HfF₄(100) with a single HfF₄ unit added, reaction HfBr3* + F* + HBr(g) → HfBr4* + HF(g) at the added Hf atom (originally bonded to 6 F), lateral cell area of 1.52 nm² by r2SCAN+rVV10 (remark: not checked against measurements; a state may be metastable) -> reaction energy of the ligand's uptake 0.58 eV
SnF₄(001) surface, reaction Sn(dmae)* + F* + Hdmae(g) → Sn(dmae)2* + HF(g) (dmae = 2-dimethylaminoethoxide) at a top Sn atom (originally bonded to 6 F), lateral cell area of 1.65 nm² by r2SCAN+rVV10 (remark: not checked against measurements) -> reaction energy of the ligand's uptake 0.03 eV
non-crystalline HfOF₂, reaction HfH* + F* + H2(g) → HfH2* + HF(g) at a top Hf atom (originally bonded to 6 F), lateral cell area of 1.39 nm² by RPBE//r2SCAN+rVV10 (remark: not checked against measurements; one site of one small amorphous model) -> reaction energy of the ligand's uptake 1.78 eV
clean CuO(111) surface, reaction CuCl2* + PMe3(g) → CuCl2(PMe3)* at a top Cu atom (originally bonded to 3 O), lateral cell area of 1.39 nm² by RPBE//r2SCAN+rVV10 (remark: not checked against measurements; a state may be metastable; its electronic state is in doubt; r2SCAN+rVV10 distorts this crystal's cell) -> reaction energy of the ligand's uptake -0.21 eV
F-terminated m-ZrO₂(1̄11) (18.0 F nm⁻²), reaction Zr* + F* + CH4(g) → Zr(CH3)* + HF(g) at a top Zr atom (originally bonded to 6 F; already out on the surface, 6.4 Å from its lattice site), restructured surface, 1.33 nm² supercell by rev-vdW-DF2//r2SCAN+rVV10 (remark: not checked against measurements; includes a rearrangement of the surface; the surface has many rebuilt forms, and lower ones may exist; the surface is metastable, as it has a lower form) -> reaction energy of the ligand's uptake 2.76 eV
clean (111) surface of bixbyite Y₂O₃, reaction YCl3* + CO(g) → YCl3(CO)* at a top Y atom (originally bonded to 5 O), lateral cell area of 1.94 nm² by r2SCAN+rVV10 (remark: not checked against measurements; a state may be metastable) -> reaction energy of the ligand's uptake 0.27 eV
fluorinated rutile SnO2(110), with 9.3 F per nm², reaction Sn* + F* + iPrOH(g) → Sn(OiPr)* + HF(g) at a top Sn atom (originally bonded to 5 O and 1 F), 1.29 nm² cell by RPBE//r2SCAN+rVV10 (remark: not checked against measurements; a state may be metastable; sensitive to the slab's thickness) -> reaction energy of the ligand's uptake 0.61 eV
GaN(0001) with 75 % Cl coverage relative to top-layer Ga, reaction Ga* + Cl* + CH3SH(g) → Ga(SCH3)* + HCl(g) at a top Ga atom (originally bonded to 3 N and 2 Cl), lateral cell area of 1.05 nm² by HSE06-D3(BJ)//r2SCAN+rVV10 (remark: not checked against measurements; the polar slab has an unscreened field) -> reaction energy of the ligand's uptake -0.19 eV
ZnF₂(110) with a single ZnF₂ unit added, reaction Zn(OCH3)* + F* + Si(CH3)3(OCH3)(g) → Zn(OCH3)2* + SiF(CH3)3(g) at the added Zn atom (originally bonded to 5 F), lateral cell area of 1.65 nm² by r2SCAN+rVV10 (remark: not checked against measurements) -> reaction energy of the ligand's uptake -0.39 eV
α-AlF₃(112̄0) slab, reaction Al(CO)* + CO(g) → Al(CO)2* at a top Al atom (originally bonded to 5 F), lateral cell area of 1.39 nm² by r2SCAN+rVV10 (remark: not checked against measurements; a state may be metastable) -> reaction energy of the ligand's uptake 0.03 eV
YF₃(010) with a single YF₃ unit added, reaction YCl* + F* + SiCl4(g) → YCl2* + SiFCl3(g) at the added Y atom (originally bonded to 6 F), lateral cell area of 1.66 nm² by ωB97M-V//r2SCAN+rVV10 (remark: not checked against measurements) -> reaction energy of the ligand's uptake -0.21 eV
5-coordinated surface site of ScF₃ (100), reaction Sc(OH)* + F* + H2O(g) → Sc(OH)2* + HF(g) at a top Sc atom (originally bonded to 5 F), lateral cell area of 1.62 nm² by HSE06-D3(BJ)//r2SCAN+rVV10 (remark: not checked against measurements; includes a rearrangement of the surface) -> reaction energy of the ligand's uptake 0.48 eV
LiF(100) surface, reaction Li* + F* + Hacnac(g) → Li(acnac)* + HF(g) (acnac = 4-iminopent-2-en-2-olate) at a top Li atom (originally bonded to 5 F), lateral cell area of 1.18 nm² by r2SCAN+rVV10 (remark: not checked against measurements) -> reaction energy of the ligand's uptake 1.45 eV
HfF₄(1̄11) surface, reaction Hf* + F* + Sn(acac)2(g) → Hf(acac)* + SnF(acac)(g) at a top Hf atom (originally bonded to 6 F), lateral cell area of 1.78 nm² by ωB97M-V//r2SCAN+rVV10 (remark: not checked against measurements) -> reaction energy of the ligand's uptake -1.10 eV
fluorinated α-Al2O3(0001), with 10.2 F per nm², reaction AlI* + F* + SiI4(g) → AlI2* + SiFI3(g) at a top Al atom (originally bonded to 3 F and 3 O), in a rebuilt form of the surface, 1.37 nm² cell by HSE06-D3(BJ)//r2SCAN+rVV10 (remark: not checked against measurements; a state may be metastable; the surface has many rebuilt forms, and lower ones may exist) -> reaction energy of the ligand's uptake -0.03 eV
GaF₃(011̄2) with a single GaF₃ unit added, reaction Ga* + F* + Ga(NMe2)3(g) → Ga(NMe2)* + GaF(NMe2)2(g) at the added Ga atom (originally bonded to 6 F), lateral cell area of 2.01 nm² by r2SCAN+rVV10 (remark: not checked against measurements; a state may be metastable) -> reaction energy of the ligand's uptake -1.10 eV
5-coordinated surface site of FeF₃ (011̄2), reaction Fe(hfac)2* + F* + Hhfac(g) → Fe(hfac)3* + HF(g) at a top Fe atom (originally bonded to 5 F), lateral cell area of 1.33 nm² by rev-vdW-DF2//r2SCAN+rVV10 (remark: not checked against measurements; a state may be metastable; crowded by its periodic images) -> reaction energy of the ligand's uptake 0.12 eV
β-Si₃N₄(0001) at a coverage of 6.0 F nm⁻² plus 6.0 NH nm⁻², reaction Si* + F* + CH3COOH(g) → Si(CH3COO)* + HF(g) at a top Si atom (originally bonded to 3 N and 1 F), lateral cell area of 1.50 nm² by HSE06-D3(BJ)//r2SCAN+rVV10 (remark: not checked against measurements) -> reaction energy of the ligand's uptake 0.45 eV
bare β-Ga2O3(010), reaction GaCl3(NMe3)* + NMe3(g) → GaCl3(NMe3)2* at a top Ga atom (originally bonded to 3 O), 1.37 nm² cell by rev-vdW-DF2//r2SCAN+rVV10 (remark: not checked against measurements; a state may be metastable; the surface is metastable, as it has a lower form) -> reaction energy of the ligand's uptake -0.16 eV
CdF₂(111) surface, reaction Cd* + F* + Zn(C2H5)2(g) → Cd(C2H5)* + ZnF(C2H5)(g) at a top Cd atom (originally bonded to 7 F), lateral cell area of 1.50 nm² by rev-vdW-DF2//r2SCAN+rVV10 (remark: not checked against measurements; a state may be metastable) -> reaction energy of the ligand's uptake 0.63 eV
CuCl(110) surface, reaction Cu* + NMe3(g) → Cu(NMe3)* at a top Cu atom (originally bonded to 3 Cl), lateral cell area of 1.60 nm² by rev-vdW-DF2//r2SCAN+rVV10 (remark: not checked against measurements; the whole slab distorted, so it may not be the real surface) -> reaction energy of the ligand's uptake -0.90 eV
SrF₂(111) surface, reaction Sr* + F* + HNMe2(g) → Sr(NMe2)* + HF(g) at a top Sr atom (originally bonded to 7 F), lateral cell area of 1.29 nm² by HSE06-D3(BJ)//r2SCAN+rVV10 (remark: not checked against measurements) -> reaction energy of the ligand's uptake 2.09 eV
chlorinated (1̄11) facet of m-HfO₂ carrying 9.2 Cl per square nanometre, reaction Hf(CH3COO)3* + Cl* + CH3COOH(g) → Hf(CH3COO)4* + HCl(g) at a top Hf atom (originally bonded to 4 O and 3 Cl), lateral cell area of 1.31 nm² by RPBE//r2SCAN+rVV10 (remark: not checked against measurements; includes the strain of a crowded layer; may include a rearrangement of the surface) -> reaction energy of the ligand's uptake 0.49 eV
CoCl₂(101̄4) with a single CoCl₂ unit added, reaction Co(OCH3)* + Cl* + CH3OH(g) → Co(OCH3)2* + HCl(g) at the added Co atom (originally bonded to 4 Cl), lateral cell area of 1.49 nm² by rev-vdW-DF2//r2SCAN+rVV10 (remark: not checked against measurements; its electronic state is in doubt) -> reaction energy of the ligand's uptake 0.39 eV
(101) facet of anatase TiO₂, fluorinated with 10.3 F per nm², reaction TiH* + F* + SiH4(g) → TiH2* + SiH3F(g) at a top Ti atom (originally bonded to 4 O and 2 F), lateral cell area of 1.16 nm² by ωB97M-V//r2SCAN+rVV10 (remark: not checked against measurements; a state may be metastable) -> reaction energy of the ligand's uptake 0.38 eV
β-PbF₂(111) surface, reaction Pb(OCH3)* + F* + CH3OH(g) → Pb(OCH3)2* + HF(g) at a top Pb atom (originally bonded to 7 F), lateral cell area of 1.35 nm² by rev-vdW-DF2//r2SCAN+rVV10 (remark: not checked against measurements; may include a rearrangement of the surface) -> reaction energy of the ligand's uptake 0.60 eV
BaF₂(111) surface, reaction BaH* + F* + SiH4(g) → BaH2* + SiH3F(g) at a top Ba atom (originally bonded to 7 F), lateral cell area of 1.48 nm² by rev-vdW-DF2//r2SCAN+rVV10 (remark: not checked against measurements) -> reaction energy of the ligand's uptake 1.36 eV
non-crystalline ZrF₄, reaction ZrBr* + F* + HBr(g) → ZrBr2* + HF(g) at a top Zr atom (originally bonded to 6 F), lateral cell area of 1.39 nm² by ωB97M-V//r2SCAN+rVV10 (remark: not checked against measurements; one site of one small amorphous model) -> reaction energy of the ligand's uptake 0.68 eV
LaCl3(10-10), reaction La(NH2)* + Cl* + NH3(g) → La(NH2)2* + HCl(g) at a top La atom (originally bonded to 8 Cl), 1.96 nm² cell by RPBE//r2SCAN+rVV10 (remark: not checked against measurements) -> reaction energy of the ligand's uptake 1.25 eV
α-PdCl₂(110) slab, reaction PdBr* + Cl* + HBr(g) → PdBr2* + HCl(g) at a top Pd atom (originally bonded to 4 Cl), lateral cell area of 1.55 nm² by HSE06-D3(BJ)//r2SCAN+rVV10 (remark: not checked against measurements) -> reaction energy of the ligand's uptake -0.35 eV
MgF₂(110) surface, reaction Mg* + CH3CN(g) → Mg(CH3CN)* at a top Mg atom (originally bonded to 5 F), lateral cell area of 1.58 nm² by RPBE//r2SCAN+rVV10 (remark: not checked against measurements) -> reaction energy of the ligand's uptake -0.60 eV
CuCl2(001), reaction Cu(acnac)* + Cl* + Hacnac(g) → Cu(acnac)2* + HCl(g) (acnac = 4-iminopent-2-en-2-olate) at a top Cu atom (originally bonded to 4 Cl), 1.67 nm² cell by HSE06-D3(BJ)//r2SCAN+rVV10 (remark: not checked against measurements; a lower magnetic state may exist; a state is an ion pair, not a neutral adsorbed molecule; a state may be metastable; an electron also moves, which the equation doesn't show; its electronic state is in doubt) -> reaction energy of the ligand's uptake 0.92 eV